Simulation summary

formula & space group & case & theory & remark & result \\
\hline
pseudowollastonite-type strontium metasilicate & - & neutral V_Sr center, site 4c at 0.25 0.25 0, Sr-rich & r2SCAN meta-GGA & - & defect formation energy (no ionic relaxation) 12.23 eV; change in total magnetization 2 μ_B \\
BaZnTe2O7 & Ama2 & N on O's site, site 4b at 0.25 0.48 0.97, in the growth that favours it most & r2SCAN with HSE06 band edges & - & formation energy in the +2 charge state with the Fermi level at the valence band maximum 1.50 eV; formation energy in the +1 charge state with the Fermi level at the valence band maximum 2.29 eV; formation energy in the 0 charge state with the Fermi level at the valence band maximum 3.76 eV; formation energy in the -1 charge state with the Fermi level at the valence band maximum 5.62 eV \\
Ti4Ta2C5(001) surface & C2/m & a half layer of C termination above Ti2Ta & r2SCAN meta-GGA & - & γ_surf 3.46 J m-2 \\
In4Se3S2(100) surface & C2/m & a half layer of Se termination above In & r2SCAN+rVV10 & - & γ_surf 0.32 J m-2 \\
Tb2Ti2O5S2 & I4/mmm & Tb vacancy & r2SCAN with HSE06 band edges & further charges may be stable; 4f levels left out & ε(+1/-3) − E_v 0.85 eV; E_c − ε(+1/-3) 1.04 eV \\
C8H4O4Sn & C2 & (10-1) surface, ending in O over HO & r2SCAN+rVV10 & - & tensile surface stress τ averaged over in-plane directions 0.0 N/m \\
Tm3Ni6Al2(211) surface & Im-3m & a half layer of Al termination above Tm & r2SCAN meta-GGA & - & work function φ 3.25 eV \\
TiFeIrIn(111) surface & F-43m & a half layer of Fe termination above In & r2SCAN meta-GGA & - & work function φ 4.06 eV \\
tetragonal zirconia & - & Cl_O center & HSE06 hybrid DFT & further charges may be stable & zero-phonon energy for hole capture at a centre of charge 0 5.35 eV; relaxation energy E_rel (hole capture, initial charge 0) 1.05 eV; avg. phonon energy (h⁺ capture at q = 0) 62 meV; lower bound on the Huang–Rhys factor S for hole capture in charge state 0 16.9; classical nonradiative hole-trapping barrier (defect charge 0 before capture) 4.43 eV; photoluminescence peak energy for radiative recombination of a valence-band hole with the defect in charge state 0 4.31 eV \\
wurtzite aluminum nitride & - & migration of the La_Al–V_Al pair, 3- charge state & RPA+ on HSE06's orbitals & this method missed its lab check & activation energy for migration in the (0 0 1) plane 3.24 eV \\
Ga3AlSb4 & P-43m & H_i center, in the growth that favours it most & r2SCAN+rVV10 with HSE06 band edges & - & formation energy for E_F in the middle of the band gap 1.90 eV \\
CuInCr4Se8 & F-43m & - & r2SCAN meta-GGA & - & formation energy relative to the convex hull 0.0 meV per atom; atomisation energy per atom 3.68 eV atom⁻¹; density ρ 5.62 g/cc \\
cobalt orthoborate kotoite(001) surface & - & Co termination above 2 O & r2SCAN+U & - & E_SS − E_V (filled surface states) 0.14 eV; offset of the empty surface band minimum below the bulk CBM 0.33 eV; tensile surface stress τ averaged over in-plane directions -0.7 N/m \\
ZnInGaO4 & R3m & interstitial Ag & HSE06 hybrid DFT & - & emission linewidth at 300 K for electron capture by the +2 charge state 0.63 eV \\
ZnGaON & Pca21 & Si on Ga's site & HSE06 hybrid DFT & further charges may be stable & ε(+1/0) − E_v 2.65 eV; donor ionization energy (+1/0) 0.03 eV \\
alpha-silver antimony sulfide & C2/c & Sb_i center & r2SCAN with HSE06 band edges & further charges may be stable & number of unpaired electrons in the +3 charge state 0.00; number of unpaired electrons in the +2 charge state 1; number of unpaired electrons in the +1 charge state 0.00; number of unpaired electrons in the -1 charge state 0.00 \\